We ran DFT (r2SCAN) on trigonal ZrV2O4 (space group P3121) and found that its density is 5.39 g/cc, its energy relative to competing phases is 138 meV atom⁻¹ and its cohesive energy of the solid is 6.53 eV/atom. We ran DFT (r2SCAN) on a neutral vacancy on the N sublattice (V_N) in trigonal Li4MgZr3N6 (space group P3m1) (N-rich) and found that its formation energy E_f is 1.69 eV. We ran DFT (r2SCAN) on tetragonal W17InAs2 (space group P4/nmm) and found that its total magnetic moment per atom is 0.00 μB/atom. We ran r2SCANh on Cd15SnGe8Si8P32 (space group P-4) and found that its calculated SOC-corrected band gap is 0.51 eV, its density is 4.27 g/cc and its energy relative to competing phases is 27 meV atom⁻¹. We ran DFT (r2SCAN) on tetragonal Na2Fe2Co5Ni3P6 (space group P-4m2) and found that its density is 5.84 g/cc, its energy relative to competing phases is 44 meV atom⁻¹, its cohesive energy of the solid is 4.31 eV/atom and its DOS at EF is 0.35 per eV per atom. When orthorhombic Ni5Be6 (110) (space group Immm) (no spin) is calculated with DFT (r2SCAN), the vacuum work function is 4.62 eV. When tetragonal Ba2Ta7O9S (space group I4mm) is calculated with DFT (r2SCAN), the density is 10.24 g/cc, the energy relative to competing phases is 55 meV atom⁻¹, the cohesive energy of the solid is 7.11 eV/atom and the DOS at EF is 0.15 per eV per atom. We ran DFT (r2SCAN) on orthorhombic Ta3Ru8Al6Si (space group Cmmm) and found that its formation enthalpy is -0.74 eV/atom.